With r²SCAN on r²SCAN+rVV10 geometries, we obtain for an O atom (in C6H19N3OTa; bonded to H and Ta, and to Hf of the surface; donating an H bond to O) of the adsorbed product of the step O-Ta(NMe2)4* + H2O → O-Ta(NMe2)3(OH)* + HNMe2 (earlier: Ta(NMe2)5 binds at O-H and loses NMe2 as HNMe2) on hydroxylated monoclinic HfO$_{2}$ ($\bar{1}$11) facet with 2.3 terminal OH and 2.3 μ-OH groups per nm² (coverage 0.76 per nm²) (remark: the product may have lower forms) a ground-state partial charge on O from Bader analysis of -1.31 e, a Bader atomic charge q(O) in the core-hole final state, hole charge counted of -0.82 e and a number of electrons gained by the adsorbate on core-hole formation from Bader analysis, which overestimates the charge transfer of 0.24. Calculations on an O atom (bonded to 1 Nb at 1.80 Å and 1 Ru at 2.05 Å with an angle of 98°; bonded to the added Nb; 2.1 Å into the amorphous SiO2 from the electrode's outer plane) at Nb on Si's site (2.5 Å into the amorphous SiO2 from the electrode's outer plane) in a stack of Ru(0001)–amorphous SiO$_{2}$–Ru(0001) junction with O added at an areal density of 1.1 nm⁻² with r2SCAN (remark: one small model of the interface) yield a Bader partial charge q of oxygen (ground state) of -1.01 e and a change in the atom's electron count on creating its core hole, for bands within about 1 eV of the Fermi level of -0.01. Calculations on a H–Y defect pair (H$_\text{i}$–Y$_\text{Hf}$) in ordered Hf$_{0.5}$Zr$_{0.5}$O$_{2}$ in Pc, monoclinic (polar orthorhombic phase, Hf and Zr in alternate (001) planes, charge -2, atom: O with 2 Zr at 2.08 to 2.32 Å, 1 Hf at 2.18 Å, 1 Y at 2.23 Å and 2 O at 2.42 to 2.44 Å, 2.2 Å from the defect) with r2SCAN yield a ground-state q$_{Bader}$(O) of -1.35 e and a Δq$_{Bader}$(O) relative to the pristine bulk of -0.03 e. Calculations on Hf on Zr's site next to interstitial H in monoclinic ZrO2 in P21/c (charge +1, atom: O with 1 H at 0.98 Å, 1 Hf at 2.18 Å, 2 Zr at 2.22 to 2.31 Å and 1 O at 2.60 Å, 1.0 Å from the defect) with r2SCAN yield a ground-state q$_{Bader}$(O) of -1.33 e and a Δq$_{Bader}$(O) relative to the pristine bulk of -0.03 e. Calculations on an O atom (in CO; bonded to C) of reacted CO (inserted into a surface Si-Si bond) on bare Si(111), with adatoms and rest atoms (2×2) (coverage 0.65 per nm²) with r²SCAN on r²SCAN+rVV10 geometries (remark: the real surface's full reconstruction is left out; other products may be lower) yield a ground-state partial charge on O from Bader analysis of -1.10 e. With r2SCAN, we obtain for a Zr–Zn defect pair (Zr$_\text{In}$–Zn$_\text{In}$) in c-In$_{2}$O$_{3}$ (charge 0, on the In site with 6 O at 2.18 Å and the In site with 6 O at 2.13 to 2.23 Å) an average Bader charge of 2 O atoms 1.4 Å from the defect center of -1.31 e, a Bader charge on a single O atom at 2.5 Å from the defect centre of -1.28 e, an average Bader charge of 2 O atoms 2.8 Å from the defect center of -1.31 e, a Bader charge on a single O atom at 2.9 Å from the defect centre of -1.33 e, a Bader charge on a single In atom at 2.9 Å from the defect centre of 1.94 e and a Bader charge on a single O atom at 3.1 Å from the defect centre of -1.32 e. Calculations on a Ga–Cu defect pair (Ga$_\text{Zn}$–Cu$_\text{Zn}$) in ZnO (charge 0, atom: O with 1 Ga at 1.83 Å, 2 Zn at 1.97 Å and 1 Cu at 2.38 Å, 1.8 Å from the defect) with r2SCAN yield a ground-state q$_{Bader}$(O) of -1.27 e and a Δq$_{Bader}$(O) relative to the pristine bulk of 0.00 e. With r²SCAN on r²SCAN+rVV10 geometries, we obtain for a surface O atom (bonded to 3 Al, and to In of the adsorbate; 0.1 Å below the adsorbate-free surface's top heavy atom; one of 3 alike) beside intact adsorbed InCl3 on clean α-Al$_{2}$O$_{3}$(0001) surface (coverage 0.73 per nm²) a ground-state partial charge on O from Bader analysis of -1.59 e and a Bader atomic charge q(O) in the core-hole final state, hole charge counted of -0.94 e. Calculations on B on Mg's site next to Ga on Mg's site in MgO in Fm-3m (charge 0, atom: O with 1 B at 1.38 Å and 3 Mg at 2.02 to 2.25 Å, 1.4 Å from the defect) with r2SCAN yield a ground-state q$_{Bader}$(O) of -1.65 e and a Δq$_{Bader}$(O) relative to the pristine bulk of 0.02 e. With r2SCAN, we obtain for a vacancy–Y defect pair (V$_\text{O}$–Y$_\text{Zr}$) in zircon (ZrSiO$_{4}$) (charge -1) (remark: the vacancy's electrons may be shared out unevenly) an average Bader charge of 2 O atoms 3.2 Å from the defect center of -1.50 e, an average Bader charge of 2 O atoms 3.3 Å from the defect center of -1.49 e and an average Bader charge of 3 O atoms 3.4 Å from the defect center of -1.48 e. Calculations on a Si–Hf defect pair (Si$_\text{Ge}$–Hf$_\text{Ge}$) in quartz-type GeO$_{2}$ (charge 0) with r2SCAN yield a Bader charge on a single O atom at 3.2 Å from the defect centre of -1.26 e, a Bader charge on a single Ge atom at 3.5 Å from the defect centre of 2.53 e, an average Bader charge of 2 Ge atoms 3.8 Å from the defect center of 2.52 e, a Bader charge on a single Ge atom at 4.1 Å from the defect centre of 2.51 e, a Bader charge on a single Ge atom at 4.3 Å from the defect centre of 2.52 e and a Bader charge on a single Ge atom at 4.6 Å from the defect centre of 2.54 e. Calculations on an O atom (in C4H11O2Si; bonded to C and Si; accepting an H bond from O; one of 2 alike) of the adsorbed product of the step O-Si(OEt)3* → O-SiH(OEt)2* + MeCH=O (earlier: Si(OEt)4 binds at O-H and loses OEt as EtOH) on (101) face of alpha-cristobalite SiO$_{2}$ carrying 4.9 hydroxyls per square nanometre as single silanols (coverage 0.61 per nm²) with r²SCAN on r²SCAN+rVV10 geometries (remark: the product may have lower forms) yield a ground-state partial charge on O from Bader analysis of -1.39 e, a Bader atomic charge q(O) in the core-hole final state, hole charge counted of -0.79 e, a number of electrons gained by the adsorbate on core-hole formation from Bader analysis, which overestimates the charge transfer of 0.11 and a range of initial-state O 1s core-level shifts among like atoms (max − min) of 0.07 eV. Calculations on a surface O atom (bonded to 2 H and Ta; donating an H bond to O; 2.0 Å below the adsorbate-free surface's top heavy atom) beside reacted SiCl4 (split into Cl3Si (on O) and Cl (with no bond to the surface)) on OH-terminated amorphous Ta$_{2}$O$_{5}$ (4.7 OH nm⁻²) (coverage 0.79 per nm²) with r²SCAN on r²SCAN+rVV10 geometries (remark: one small patch, and a learned potential made the glass; the surface is metastable, as it has a lower form; other products may be lower) yield a ground-state partial charge on O from Bader analysis of -1.28 e and a Bader atomic charge q(O) in the core-hole final state, hole charge counted of -0.85 e. Calculations on an O atom (bonded to S, and to 2 Mo of the surface; one of 2 alike) of intact adsorbed SO2 on clean Mo(110) surface (coverage 0.89 per nm²) with r²SCAN on r²SCAN+rVV10 geometries (remark: at best metastable, as a reacted form is lower) yield a ground-state partial charge on O from Bader analysis of -1.15 e, a Bader atomic charge q(O) in the core-hole final state, hole charge counted of -0.77 e and a number of electrons gained by the adsorbate on core-hole formation from Bader analysis, which overestimates the charge transfer of 0.78. With r2SCAN, we obtain for an O–O defect pair (O$_\text{P}$–O$_\text{P}$) in GaP (charge +2, atom: O with 3 Ga at 1.98 to 2.03 Å, part of the defect) a ground-state q$_{Bader}$(O) of -1.17 e. With r2SCAN, we obtain for a C–Be defect pair (C$_\text{O}$–Be$_\text{Ga}$) in monoclinic Ga$_{2}$O$_{3}$ (charge +1, on the O site with 3 Ga at 1.84 to 1.94 Å and the Ga site with 4 O at 1.84 to 1.87 Å) a Bader charge on a single O atom at 3.8 Å from the defect centre of -1.29 e, a Bader charge on a single Ga atom at 4.0 Å from the defect centre of 1.97 e and a Bader charge on a single O atom at 4.5 Å from the defect centre of -1.30 e.